Calculated properties

DFT (r2SCAN) gives Ag31Cu15Hg2P16O64 (P1, triclinic) (remark: the magnetic order is undecided) a largest atomic moment of 0.39 μB and a magnetisation of 0.00 T.

DFT (r2SCAN) gives ordered GeSe0.5S0.5 (Pmc21, orthorhombic) a bulk modulus of 23 GPa.

r2SCAN+rVV10 gives Sc24K13S40 (Cm, monoclinic) a shear modulus of 40 GPa and a Young's modulus of 99 GPa.

DFT (r2SCAN) predicts that Zr2Y2CaC3 (P63/mmc, hexagonal) has a volume of 19 Å³/atom.